Relaxed structures from a DFT study of Nb at the coincidence interface of Cu(111) with Ru(0001)

They can include metastable forms and reference structures, such as a clean host or a free molecule. Learned potentials proposed many of the starting structures, and made any amorphous part.

A periodic cell (Cu90NbRu48), relaxed in r2SCAN with the first 25 atoms held:
139
Lattice="8.8487 2.1895 0 -6.3205 6.5684 0 0 0 23.3596" pbc="T T T"
Ru 1.865 1.82 19.224
Ru -0.64 2.51 19.224
Ru 6.286 2.876 19.211
Ru 3.736 3.631 19.201
Ru 1.248 4.398 19.211
Ru -1.245 5.075 19.206
Ru 5.706 5.415 19.201
Ru -3.764 5.81 19.211
Ru 3.176 6.228 19.201
Ru -6.305 6.564 19.224
Ru 0.625 6.946 19.206
Ru -1.931 7.631 19.206
Cu 0.414 1.442 21.442
Cu 3.009 1.428 21.478
Cu 5.542 1.465 21.459
Cu 1.751 3.516 21.503
Cu -0.872 3.696 21.478
Cu 6.797 3.752 21.503
Cu 0.398 5.747 21.459
Cu -4.779 5.815 21.503
Cu -2.171 5.871 21.459
Cu 1.633 7.959 21.478
Cu 4.341 3.645 21.597
Cu -3.459 3.742 21.597
Cu 2.886 5.696 21.597
Cu 1.693 0.72 0.173
Cu -2.111 2.906 0.219
Cu 0.403 2.879 0.173
Cu 2.973 2.884 0.218
Cu 5.532 2.878 0.225
Cu 8.028 2.872 0.172
Cu 1.654 5.034 0.23
Cu -3.385 5.127 0.233
Cu -0.868 5.083 0.185
Cu 0.432 7.237 0.186
Cu 2.943 7.25 0.216
Cu -2.082 7.286 0.188
Cu 4.216 5.076 0.278
Cu -0.826 6.517 2.247
Cu -0.83 2.129 2.253
Cu 1.693 2.149 2.255
Cu 4.238 2.149 2.266
Cu 6.775 2.128 2.254
Cu -2.1 4.335 2.268
Cu 0.414 4.318 2.261
Cu 2.955 4.327 2.29
Cu 5.498 4.324 2.287
Cu -5.869 6.523 2.253
Cu -3.351 6.547 2.265
Cu 1.706 6.511 2.262
Cu 4.232 6.53 2.291
Cu 0.454 1.396 4.326
Cu 2.975 1.412 4.326
Cu 5.509 1.391 4.302
Cu -3.34 3.583 4.337
Cu -0.821 3.571 4.321
Cu 1.701 3.586 4.334
Cu 4.237 3.589 4.336
Cu 6.775 3.575 4.325
Cu -4.594 5.788 4.33
Cu -2.077 5.777 4.313
Cu 0.455 5.773 4.302
Cu 2.982 5.779 4.336
Cu 1.726 7.968 4.307
Cu -0.789 5.02 6.343
Cu 0.475 7.223 6.341
Cu 1.736 0.665 6.404
Cu -2.069 2.82 6.391
Cu 0.453 2.832 6.406
Cu 5.507 2.827 6.362
Cu 8.055 2.842 6.392
Cu 2.972 2.858 6.401
Cu -3.318 5.027 6.384
Cu 1.731 5.039 6.385
Cu 4.253 5.033 6.4
Cu -2.071 7.22 6.362
Cu 3.007 7.241 6.371
Cu 4.217 2.086 8.415
Cu 6.776 2.088 8.402
Cu -2.021 4.257 8.415
Cu 0.501 4.29 8.433
Cu 5.511 4.251 8.443
Cu -0.772 6.467 8.351
Cu 1.77 6.516 8.401
Cu -0.809 2.084 8.506
Cu 1.726 2.106 8.501
Cu 3.008 4.318 8.486
Cu -3.308 6.448 8.453
Cu -5.833 6.5 8.464
Cu 4.281 6.483 8.453
Cu -1.911 5.694 10.422
Cu 0.548 5.832 10.409
Cu -0.881 7.881 10.4
Cu 2.953 1.224 10.544
Cu 4.197 3.433 10.541
Cu 6.729 3.426 10.526
Cu -0.6 3.582 10.537
Cu -4.626 5.74 10.544
Cu 1.693 8.001 10.488
Cu 0.457 1.382 10.594
Cu 1.82 3.574 10.562
Cu 2.965 5.828 10.558
Nb -3.256 3.489 10.756
Ru 1.465 0.378 12.822
Ru 3.378 2.192 12.826
Ru 0.808 2.895 12.818
Ru 7.822 3.251 12.819
Ru -1.674 3.66 12.823
Ru 5.28 3.969 12.802
Ru 2.73 4.691 12.827
Ru 0.188 5.432 12.836
Ru -2.357 6.218 12.815
Ru 4.564 6.593 12.809
Ru 2.1 7.255 12.844
Ru -0.397 8.018 12.835
Ru 1.89 1.813 14.948
Ru 6.32 2.906 14.948
Ru 1.253 4.359 14.939
Ru -1.288 5.098 14.931
Ru 0.627 6.913 14.922
Ru -1.902 7.658 14.921
Ru -0.644 2.531 14.961
Ru 3.787 3.643 14.953
Ru 5.675 5.452 14.952
Ru -3.798 5.823 14.962
Ru 3.152 6.174 14.978
Ru 2.528 8.735 14.951
Ru 3.363 2.17 17.096
Ru 0.834 2.907 17.098
Ru 7.784 3.26 17.11
Ru -1.691 3.63 17.103
Ru 5.256 3.987 17.119
Ru 2.727 4.731 17.126
Ru 0.2 5.463 17.076
Ru -2.315 6.187 17.089
Ru 4.638 6.55 17.117
Ru -4.848 6.918 17.104
Ru 2.096 7.284 17.102
Ru -0.432 8.002 17.076

A periodic cell (Cu90NbRu48), relaxed in r2SCAN with the first 25 atoms held:
139
Lattice="8.8487 2.1895 0 -6.3205 6.5684 0 0 0 23.3596" pbc="T T T"
Ru 1.865 1.82 19.224
Ru -0.64 2.51 19.224
Ru 6.286 2.876 19.211
Ru 3.736 3.631 19.201
Ru 1.248 4.398 19.211
Ru -1.245 5.075 19.206
Ru 5.706 5.415 19.201
Ru -3.764 5.81 19.211
Ru 3.176 6.228 19.201
Ru -6.305 6.564 19.224
Ru 0.625 6.946 19.206
Ru -1.931 7.631 19.206
Cu 0.414 1.442 21.442
Cu 3.009 1.428 21.478
Cu 5.542 1.465 21.459
Cu 1.751 3.516 21.503
Cu -0.872 3.696 21.478
Cu 6.797 3.752 21.503
Cu 0.398 5.747 21.459
Cu -4.779 5.815 21.503
Cu -2.171 5.871 21.459
Cu 1.633 7.959 21.478
Cu 4.341 3.645 21.597
Cu -3.459 3.742 21.597
Cu 2.886 5.696 21.597
Cu 1.665 0.769 0.17
Cu 0.377 2.928 0.173
Cu 2.946 2.934 0.218
Cu 5.507 2.925 0.234
Cu 8 2.921 0.175
Cu -2.139 2.954 0.215
Cu -0.896 5.134 0.186
Cu 1.626 5.087 0.23
Cu -3.415 5.175 0.225
Cu -2.11 7.335 0.189
Cu 0.403 7.285 0.19
Cu 2.91 7.298 0.218
Cu 4.19 5.125 0.275
Cu -0.887 2.227 2.25
Cu 1.64 2.243 2.251
Cu 4.185 2.241 2.268
Cu 6.724 2.219 2.264
Cu -2.157 4.429 2.265
Cu 0.36 4.416 2.26
Cu 2.903 4.421 2.287
Cu 5.446 4.419 2.288
Cu -5.925 6.618 2.25
Cu -3.407 6.637 2.257
Cu -0.88 6.614 2.255
Cu 1.648 6.603 2.271
Cu 4.176 6.621 2.285
Cu 0.365 1.541 4.311
Cu 2.895 1.545 4.314
Cu 5.432 1.531 4.317
Cu -3.424 3.721 4.335
Cu -0.905 3.72 4.32
Cu 1.623 3.727 4.325
Cu 4.161 3.724 4.336
Cu 6.694 3.711 4.325
Cu -4.678 5.922 4.322
Cu -2.159 5.916 4.313
Cu 0.369 5.91 4.319
Cu 2.901 5.914 4.338
Cu 1.652 8.101 4.319
Cu 1.613 0.853 6.367
Cu -2.178 3.001 6.382
Cu 0.34 3.034 6.384
Cu 2.867 3.033 6.381
Cu 5.408 3.009 6.385
Cu 7.948 3.021 6.384
Cu -3.427 5.209 6.379
Cu -0.909 5.213 6.371
Cu 1.625 5.222 6.389
Cu 4.152 5.205 6.401
Cu -2.177 7.402 6.362
Cu 0.378 7.404 6.363
Cu 2.911 7.409 6.39
Cu 4.08 2.317 8.417
Cu 6.673 2.323 8.434
Cu 1.561 2.359 8.444
Cu -2.169 4.472 8.427
Cu 0.352 4.555 8.443
Cu -3.476 6.7 8.41
Cu -0.908 6.726 8.399
Cu 1.662 6.733 8.439
Cu 0.348 0.146 8.454
Cu -0.924 2.308 8.461
Cu 2.869 4.523 8.467
Cu 5.388 4.458 8.463
Cu 4.173 6.675 8.457
Cu 5.295 1.752 10.427
Cu 2.711 1.596 10.465
Cu -3.408 3.674 10.52
Cu -0.769 3.785 10.493
Cu -4.801 5.886 10.489
Cu 0.422 6.158 10.46
Cu 1.531 8.271 10.545
Cu 0.326 1.571 10.569
Cu 4.035 3.782 10.572
Cu 6.668 3.84 10.555
Cu 1.609 3.882 10.554
Cu 2.898 6 10.573
Nb -2.179 5.968 10.669
Ru 3.435 2.15 12.805
Ru 0.845 2.859 12.801
Ru 7.817 3.232 12.808
Ru -1.721 3.602 12.804
Ru 5.295 3.978 12.809
Ru 2.75 4.686 12.829
Ru 0.191 5.374 12.81
Ru 4.624 6.573 12.804
Ru -4.819 6.921 12.794
Ru 2.118 7.235 12.803
Ru -0.381 7.953 12.806
Ru -2.311 6.173 12.981
Ru 1.908 1.795 14.936
Ru -0.627 2.515 14.93
Ru 6.324 2.885 14.922
Ru 3.799 3.62 14.943
Ru 1.273 4.336 14.945
Ru 5.681 5.439 14.937
Ru 3.165 6.166 14.949
Ru 0.641 6.885 14.92
Ru 2.536 8.718 14.924
Ru -1.249 5.049 14.985
Ru -3.811 5.798 14.999
Ru -1.882 7.654 14.988
Ru 3.364 2.168 17.11
Ru 0.838 2.895 17.097
Ru 7.792 3.25 17.089
Ru -1.687 3.608 17.106
Ru 5.263 3.978 17.109
Ru 2.735 4.724 17.112
Ru 0.216 5.453 17.088
Ru -2.31 6.176 17.089
Ru 4.641 6.533 17.125
Ru -4.848 6.914 17.109
Ru 2.106 7.275 17.092
Ru -0.412 7.997 17.085

A periodic cell (Cu90NbRu48), relaxed in r2SCAN with the first 25 atoms held:
139
Lattice="8.8487 2.1895 0 -6.3205 6.5684 0 0 0 23.3596" pbc="T T T"
Ru 1.865 1.82 19.224
Ru -0.64 2.51 19.224
Ru 6.286 2.876 19.211
Ru 3.736 3.631 19.201
Ru 1.248 4.398 19.211
Ru -1.245 5.075 19.206
Ru 5.706 5.415 19.201
Ru -3.764 5.81 19.211
Ru 3.176 6.228 19.201
Ru -6.305 6.564 19.224
Ru 0.625 6.946 19.206
Ru -1.931 7.631 19.206
Cu 0.414 1.442 21.442
Cu 3.009 1.428 21.478
Cu 5.542 1.465 21.459
Cu 1.751 3.516 21.503
Cu -0.872 3.696 21.478
Cu 6.797 3.752 21.503
Cu 0.398 5.747 21.459
Cu -4.779 5.815 21.503
Cu -2.171 5.871 21.459
Cu 1.633 7.959 21.478
Cu 4.341 3.645 21.597
Cu -3.459 3.742 21.597
Cu 2.886 5.696 21.597
Cu 1.7 0.745 0.171
Cu -2.101 2.931 0.217
Cu 0.411 2.904 0.173
Cu 2.98 2.91 0.218
Cu 5.543 2.903 0.227
Cu 8.037 2.898 0.17
Cu -0.86 5.11 0.188
Cu 1.661 5.062 0.233
Cu -3.377 5.15 0.229
Cu -2.074 7.309 0.183
Cu 0.439 7.262 0.188
Cu 2.947 7.274 0.219
Cu 4.223 5.102 0.273
Cu -0.814 2.179 2.253
Cu 1.709 2.199 2.253
Cu 4.255 2.193 2.26
Cu 6.797 2.178 2.253
Cu -2.085 4.383 2.267
Cu 0.429 4.369 2.264
Cu 2.97 4.376 2.288
Cu 5.513 4.375 2.281
Cu -5.854 6.572 2.25
Cu -3.335 6.593 2.257
Cu -0.811 6.568 2.252
Cu 1.717 6.557 2.269
Cu 4.246 6.576 2.288
Cu 0.476 1.471 4.32
Cu 3 1.478 4.314
Cu 5.542 1.469 4.3
Cu -0.8 3.647 4.327
Cu -3.32 3.653 4.336
Cu 1.722 3.661 4.332
Cu 4.261 3.653 4.324
Cu 6.795 3.651 4.317
Cu -2.055 5.847 4.312
Cu 0.469 5.842 4.318
Cu 3 5.848 4.337
Cu -4.574 5.855 4.321
Cu 1.754 8.037 4.314
Cu -2.024 7.32 6.338
Cu 1.764 0.754 6.383
Cu -2.042 2.918 6.399
Cu 0.479 2.935 6.405
Cu 3 2.943 6.38
Cu 5.545 2.931 6.366
Cu 8.083 2.944 6.372
Cu -3.291 5.117 6.38
Cu -0.775 5.113 6.372
Cu 1.75 5.132 6.394
Cu 4.278 5.11 6.383
Cu 0.515 7.321 6.355
Cu 3.043 7.324 6.382
Cu 4.269 2.22 8.39
Cu 6.824 2.228 8.405
Cu -5.8 6.617 8.446
Cu -3.248 6.584 8.406
Cu -0.716 6.596 8.367
Cu 1.827 6.63 8.435
Cu 4.327 6.56 8.442
Cu -0.766 2.211 8.491
Cu 1.752 2.217 8.47
Cu -2.013 4.369 8.451
Cu 0.515 4.415 8.462
Cu 3.02 4.405 8.46
Cu 5.542 4.374 8.457
Cu 5.483 1.501 10.391
Cu -1.835 5.824 10.42
Cu 3.037 1.466 10.461
Cu 4.239 3.65 10.546
Cu 6.767 3.656 10.542
Cu 0.621 5.976 10.458
Cu 1.69 8.15 10.494
Cu 0.468 1.518 10.586
Cu -3.174 3.563 10.562
Cu -0.632 3.71 10.557
Cu 1.798 3.672 10.562
Cu 3.05 5.829 10.557
Nb -4.479 5.798 10.702
Ru 1.438 0.401 12.805
Ru 3.388 2.199 12.833
Ru 0.816 2.893 12.826
Ru 7.806 3.241 12.823
Ru -1.709 3.614 12.838
Ru 5.29 3.999 12.832
Ru 2.724 4.675 12.84
Ru 0.167 5.414 12.833
Ru -2.34 6.202 12.823
Ru 4.603 6.502 12.792
Ru 2.109 7.232 12.809
Ru -0.39 7.986 12.829
Ru -0.641 2.525 14.95
Ru 6.315 2.892 14.931
Ru 1.256 4.357 14.944
Ru -1.288 5.081 14.923
Ru -3.805 5.809 14.943
Ru 0.625 6.903 14.928
Ru -1.909 7.644 14.91
Ru 1.895 1.815 14.975
Ru 3.79 3.636 14.962
Ru 5.679 5.441 14.987
Ru 3.158 6.179 14.964
Ru 2.524 8.719 14.952
Ru 3.367 2.165 17.108
Ru 0.832 2.904 17.102
Ru 7.785 3.255 17.103
Ru -1.687 3.627 17.106
Ru 5.257 3.979 17.117
Ru 2.727 4.73 17.118
Ru 0.197 5.458 17.073
Ru -2.316 6.184 17.084
Ru 4.638 6.548 17.12
Ru -4.846 6.912 17.103
Ru 2.099 7.278 17.111
Ru -0.432 7.999 17.072

A periodic cell (Cu90NbRu48), relaxed in r2SCAN with the first 25 atoms held:
139
Lattice="8.8487 2.1895 0 -6.3205 6.5684 0 0 0 23.3596" pbc="T T T"
Ru 1.865 1.82 19.224
Ru -0.64 2.51 19.224
Ru 6.286 2.876 19.211
Ru 3.736 3.631 19.201
Ru 1.248 4.398 19.211
Ru -1.245 5.075 19.206
Ru 5.706 5.415 19.201
Ru -3.764 5.81 19.211
Ru 3.176 6.228 19.201
Ru -6.305 6.564 19.224
Ru 0.625 6.946 19.206
Ru -1.931 7.631 19.206
Cu 0.414 1.442 21.442
Cu 3.009 1.428 21.478
Cu 5.542 1.465 21.459
Cu 1.751 3.516 21.503
Cu -0.872 3.696 21.478
Cu 6.797 3.752 21.503
Cu 0.398 5.747 21.459
Cu -4.779 5.815 21.503
Cu -2.171 5.871 21.459
Cu 1.633 7.959 21.478
Cu 4.341 3.645 21.597
Cu -3.459 3.742 21.597
Cu 2.886 5.696 21.597
Cu 1.717 0.688 0.171
Cu 0.427 2.849 0.174
Cu 5.557 2.85 0.222
Cu 8.052 2.843 0.17
Cu -2.087 2.879 0.218
Cu 2.996 2.854 0.216
Cu 1.676 5.005 0.229
Cu -3.358 5.098 0.237
Cu -0.843 5.056 0.19
Cu 0.455 7.207 0.186
Cu 2.967 7.219 0.218
Cu -2.059 7.256 0.188
Cu 4.241 5.048 0.276
Cu -0.786 2.073 2.25
Cu 1.741 2.089 2.249
Cu -5.825 6.466 2.25
Cu 4.286 2.094 2.262
Cu 6.821 2.072 2.253
Cu -2.054 4.279 2.272
Cu 0.46 4.262 2.262
Cu 3 4.272 2.284
Cu 5.545 4.271 2.285
Cu -3.304 6.489 2.268
Cu -0.781 6.464 2.253
Cu 1.748 6.453 2.265
Cu 4.278 6.473 2.29
Cu 0.521 1.307 4.314
Cu 3.052 1.328 4.32
Cu -3.274 3.503 4.341
Cu -0.755 3.489 4.321
Cu 1.77 3.495 4.319
Cu 4.303 3.511 4.331
Cu 6.841 3.495 4.322
Cu -4.529 5.701 4.327
Cu -2.01 5.696 4.321
Cu 0.513 5.688 4.311
Cu 3.045 5.695 4.333
Cu -0.742 7.884 4.31
Cu 1.792 7.881 4.311
Cu 1.841 0.552 6.379
Cu -1.982 2.715 6.396
Cu 0.543 2.707 6.382
Cu 3.069 2.744 6.391
Cu 5.594 2.741 6.368
Cu 8.142 2.726 6.381
Cu -3.23 4.923 6.395
Cu -0.715 4.902 6.365
Cu 1.807 4.911 6.362
Cu 4.335 4.933 6.403
Cu -1.966 7.117 6.373
Cu 0.559 7.113 6.354
Cu 3.094 7.124 6.376
Cu 4.346 1.973 8.426
Cu 6.869 1.972 8.406
Cu 0.583 4.1 8.411
Cu -0.652 6.309 8.39
Cu 1.877 6.347 8.39
Cu -5.688 6.365 8.438
Cu -0.698 1.928 8.479
Cu 1.856 1.964 8.472
Cu -1.936 4.114 8.454
Cu 3.095 4.166 8.461
Cu 5.598 4.163 8.461
Cu -3.153 6.338 8.452
Cu 4.394 6.367 8.463
Cu 0.71 5.494 10.386
Cu -0.781 7.661 10.408
Cu 3.1 1.125 10.545
Cu 4.343 3.32 10.548
Cu -0.603 3.354 10.549
Cu 6.756 3.433 10.521
Cu -1.803 5.462 10.511
Cu -4.358 5.61 10.53
Cu 3.242 5.61 10.518
Cu 0.606 1.302 10.555
Cu -3.173 3.405 10.589
Cu 1.947 3.405 10.563
Nb 1.837 7.841 10.654
Ru -1.032 1.098 12.8
Ru 5.909 1.495 12.83
Ru 3.358 2.213 12.818
Ru 0.81 2.921 12.81
Ru -1.718 3.666 12.828
Ru 5.273 4.034 12.824
Ru 2.707 4.712 12.829
Ru 0.158 5.493 12.811
Ru -2.368 6.25 12.812
Ru 4.594 6.555 12.821
Ru -4.856 6.925 12.793
Ru 2.098 7.264 12.924
Ru 4.404 1.099 14.925
Ru 1.875 1.826 14.93
Ru 6.314 2.924 14.94
Ru 3.78 3.654 14.938
Ru 1.242 4.382 14.927
Ru -1.29 5.11 14.922
Ru -3.811 5.832 14.939
Ru -0.006 0.008 14.973
Ru -0.649 2.558 14.958
Ru 5.673 5.468 14.958
Ru 3.162 6.186 15.005
Ru 0.602 6.93 14.964
Ru 3.357 2.179 17.089
Ru 0.83 2.915 17.098
Ru 7.78 3.272 17.11
Ru -1.694 3.639 17.1
Ru 5.25 3.995 17.114
Ru 2.72 4.731 17.119
Ru 0.193 5.466 17.085
Ru -2.321 6.195 17.073
Ru 4.641 6.558 17.126
Ru -4.845 6.924 17.108
Ru 2.094 7.292 17.105
Ru -0.441 8.018 17.086

A periodic cell (Cu90NbRu48), relaxed in r2SCAN with the first 25 atoms held:
139
Lattice="8.8487 2.1895 0 -6.3205 6.5684 0 0 0 23.3596" pbc="T T T"
Ru 1.865 1.82 19.224
Ru -0.64 2.51 19.224
Ru 6.286 2.876 19.211
Ru 3.736 3.631 19.201
Ru 1.248 4.398 19.211
Ru -1.245 5.075 19.206
Ru 5.706 5.415 19.201
Ru -3.764 5.81 19.211
Ru 3.176 6.228 19.201
Ru -6.305 6.564 19.224
Ru 0.625 6.946 19.206
Ru -1.931 7.631 19.206
Cu 0.414 1.442 21.442
Cu 3.009 1.428 21.478
Cu 5.542 1.465 21.459
Cu 1.751 3.516 21.503
Cu -0.872 3.696 21.478
Cu 6.797 3.752 21.503
Cu 0.398 5.747 21.459
Cu -4.779 5.815 21.503
Cu -2.171 5.871 21.459
Cu 1.633 7.959 21.478
Cu 4.341 3.645 21.597
Cu -3.459 3.742 21.597
Cu 2.886 5.696 21.597
Cu 1.684 0.738 0.172
Cu -2.119 2.925 0.216
Cu 0.394 2.897 0.172
Cu 2.965 2.901 0.216
Cu 5.524 2.895 0.229
Cu 8.017 2.89 0.172
Cu -3.394 5.145 0.228
Cu -0.877 5.103 0.186
Cu 1.644 5.054 0.229
Cu -2.091 7.304 0.187
Cu 0.422 7.256 0.186
Cu 2.93 7.268 0.216
Cu 4.209 5.094 0.275
Cu -0.844 6.556 2.249
Cu -0.849 2.166 2.25
Cu 1.675 2.185 2.25
Cu 4.22 2.182 2.266
Cu 6.759 2.162 2.259
Cu -2.118 4.371 2.266
Cu 0.396 4.357 2.26
Cu 2.938 4.361 2.282
Cu 5.484 4.361 2.282
Cu 1.684 6.546 2.266
Cu -5.891 6.559 2.251
Cu -3.37 6.58 2.26
Cu 4.211 6.567 2.282
Cu 5.484 1.447 4.312
Cu 0.424 1.45 4.316
Cu 2.948 1.462 4.317
Cu -3.372 3.639 4.326
Cu -0.848 3.629 4.319
Cu 1.676 3.64 4.324
Cu 4.218 3.642 4.326
Cu 6.75 3.628 4.323
Cu -4.626 5.839 4.323
Cu -2.104 5.832 4.312
Cu 0.421 5.826 4.313
Cu 2.953 5.826 4.326
Cu 1.701 8.015 4.317
Cu 1.693 0.732 6.385
Cu -2.112 2.898 6.373
Cu 0.42 2.907 6.386
Cu 2.951 2.928 6.372
Cu 5.483 2.908 6.376
Cu 8.023 2.907 6.386
Cu -3.36 5.098 6.377
Cu -0.839 5.092 6.363
Cu 1.691 5.105 6.378
Cu 4.22 5.1 6.393
Cu -2.105 7.297 6.361
Cu 0.439 7.293 6.362
Cu 2.974 7.286 6.373
Cu 4.197 2.196 8.415
Cu 6.745 2.197 8.424
Cu -2.094 4.344 8.421
Cu 0.446 4.376 8.428
Cu -3.366 6.546 8.422
Cu -0.83 6.564 8.379
Cu 1.721 6.579 8.421
Cu -0.851 2.187 8.453
Cu 1.706 2.199 8.452
Cu 2.961 4.396 8.46
Cu 5.465 4.362 8.46
Cu -5.879 6.544 8.453
Cu 4.243 6.545 8.46
Cu 5.397 1.447 10.42
Cu -2.029 5.77 10.423
Cu 0.466 5.927 10.431
Cu 2.997 1.329 10.494
Cu 6.63 3.639 10.535
Cu -0.744 3.743 10.505
Cu 1.742 3.754 10.536
Cu -4.55 5.733 10.535
Cu 1.569 8.055 10.502
Cu -3.3 3.586 10.569
Cu 4.136 3.625 10.568
Cu 2.985 5.914 10.572
Nb 0.429 1.454 10.709
Ru 3.388 2.192 12.817
Ru 0.813 2.916 12.79
Ru 7.793 3.22 12.789
Ru -1.718 3.62 12.819
Ru 5.289 3.997 12.833
Ru 2.735 4.695 12.832
Ru 0.195 5.419 12.848
Ru -2.338 6.2 12.848
Ru 4.613 6.558 12.833
Ru -4.814 6.922 12.795
Ru 2.119 7.242 12.818
Ru -0.393 8.004 12.845
Ru 1.89 1.811 14.946
Ru -0.642 2.526 14.946
Ru -1.273 5.077 14.918
Ru 0.637 6.911 14.918
Ru -1.904 7.648 14.916
Ru 2.531 8.733 14.946
Ru 6.307 2.897 14.973
Ru 3.782 3.634 14.957
Ru 1.267 4.364 14.977
Ru 5.681 5.443 14.957
Ru -3.793 5.807 14.976
Ru 3.166 6.182 14.96
Ru 3.364 2.167 17.103
Ru 0.834 2.903 17.104
Ru 7.788 3.257 17.104
Ru -1.687 3.627 17.104
Ru 5.255 3.986 17.119
Ru 2.731 4.732 17.119
Ru 0.198 5.463 17.077
Ru -2.31 6.184 17.08
Ru 4.639 6.545 17.12
Ru -4.845 6.914 17.104
Ru 2.1 7.281 17.103
Ru -0.431 7.996 17.079

A periodic cell (Cu90NbRu48), relaxed in r2SCAN with the first 25 atoms held:
139
Lattice="8.8487 2.1895 0 -6.3205 6.5684 0 0 0 23.3596" pbc="T T T"
Ru 1.865 1.82 19.224
Ru -0.64 2.51 19.224
Ru 6.286 2.876 19.211
Ru 3.736 3.631 19.201
Ru 1.248 4.398 19.211
Ru -1.245 5.075 19.206
Ru 5.706 5.415 19.201
Ru -3.764 5.81 19.211
Ru 3.176 6.228 19.201
Ru -6.305 6.564 19.224
Ru 0.625 6.946 19.206
Ru -1.931 7.631 19.206
Cu 0.414 1.442 21.442
Cu 3.009 1.428 21.478
Cu 5.542 1.465 21.459
Cu 1.751 3.516 21.503
Cu -0.872 3.696 21.478
Cu 6.797 3.752 21.503
Cu 0.398 5.747 21.459
Cu -4.779 5.815 21.503
Cu -2.171 5.871 21.459
Cu 1.633 7.959 21.478
Cu 4.341 3.645 21.597
Cu -3.459 3.742 21.597
Cu 2.886 5.696 21.597
Cu 1.682 0.74 0.17
Cu -2.121 2.926 0.219
Cu 0.392 2.899 0.172
Cu 2.962 2.9 0.212
Cu 5.527 2.898 0.224
Cu 8.016 2.893 0.171
Cu -3.396 5.146 0.228
Cu -0.879 5.104 0.186
Cu 1.641 5.055 0.23
Cu -2.093 7.304 0.188
Cu 0.42 7.256 0.186
Cu 2.929 7.268 0.216
Cu 4.203 5.098 0.27
Cu 1.672 2.187 2.248
Cu -5.893 6.562 2.245
Cu -0.853 2.171 2.251
Cu 4.226 2.189 2.256
Cu 6.756 2.166 2.256
Cu -2.122 4.375 2.27
Cu 0.391 4.36 2.264
Cu 2.934 4.356 2.277
Cu 5.471 4.369 2.277
Cu 1.68 6.546 2.264
Cu -3.371 6.582 2.257
Cu -0.848 6.558 2.254
Cu 4.209 6.567 2.284
Cu 0.418 1.455 4.309
Cu 2.958 1.471 4.295
Cu 5.486 1.454 4.313
Cu -3.379 3.645 4.339
Cu -0.858 3.634 4.329
Cu 1.666 3.638 4.327
Cu 4.207 3.643 4.334
Cu 6.729 3.643 4.306
Cu -4.63 5.841 4.314
Cu -2.111 5.837 4.319
Cu 0.416 5.828 4.319
Cu 2.945 5.815 4.312
Cu 1.694 8.018 4.306
Cu 2.963 7.269 6.348
Cu 1.715 0.748 6.352
Cu -2.124 2.908 6.392
Cu 0.405 2.903 6.401
Cu 2.936 2.93 6.382
Cu 5.466 2.916 6.381
Cu 7.987 2.928 6.355
Cu -3.374 5.108 6.391
Cu -0.847 5.098 6.372
Cu 1.675 5.094 6.379
Cu 4.208 5.097 6.398
Cu -2.096 7.306 6.36
Cu 0.439 7.303 6.368
Cu 4.149 2.21 8.428
Cu -2.098 4.356 8.435
Cu 0.411 4.383 8.448
Cu 1.696 6.531 8.427
Cu -3.297 6.573 8.44
Cu -0.821 6.57 8.39
Cu -0.895 2.211 8.493
Cu 6.672 2.173 8.452
Cu 1.674 2.268 8.484
Cu 5.46 4.342 8.475
Cu 2.952 4.415 8.476
Cu 4.283 6.519 8.483
Nb -5.879 6.561 8.508
Cu -2.014 5.741 10.439
Cu 0.463 5.972 10.449
Cu 2.844 1.361 10.515
Cu 5.296 1.459 10.451
Cu -0.713 3.674 10.54
Cu 0.395 1.486 10.637
Cu -3.304 3.595 10.582
Cu 4.128 3.644 10.572
Cu 1.717 3.727 10.566
Cu 6.671 3.67 10.56
Cu -4.542 5.759 10.607
Cu 2.957 5.945 10.577
Cu 1.542 8.142 10.597
Ru 1.47 0.37 12.824
Ru 3.401 2.189 12.822
Ru 0.828 2.887 12.832
Ru 7.817 3.246 12.826
Ru -1.718 3.628 12.831
Ru 5.291 4 12.827
Ru 2.742 4.695 12.827
Ru 0.188 5.406 12.838
Ru -2.341 6.214 12.841
Ru 4.611 6.549 12.849
Ru 2.118 7.238 12.845
Ru -0.373 7.999 12.839
Ru 1.898 1.81 14.941
Ru -0.639 2.53 14.945
Ru 6.316 2.897 14.941
Ru 1.265 4.355 14.946
Ru -1.276 5.085 14.924
Ru -3.798 5.815 14.942
Ru 0.636 6.904 14.924
Ru -1.897 7.649 14.924
Ru 2.528 8.731 14.949
Ru 3.791 3.633 14.964
Ru 5.677 5.448 14.959
Ru 3.165 6.174 14.975
Ru 3.365 2.166 17.102
Ru 0.836 2.902 17.099
Ru 7.788 3.258 17.099
Ru -1.687 3.627 17.101
Ru 5.259 3.984 17.119
Ru 2.728 4.729 17.119
Ru 0.2 5.458 17.078
Ru -2.314 6.185 17.08
Ru 4.641 6.549 17.12
Ru -4.843 6.914 17.102
Ru 2.101 7.28 17.102
Ru -0.428 8 17.079
